DFT results

| Crystal | Space group | Functional | Cell volume per atom [Å^3/atom] |
|---|---|---|---|
| WMo | P21/m | GAM | 15.8 |
| MgCdSe2 | P-4m2 | LDA | 26.4 |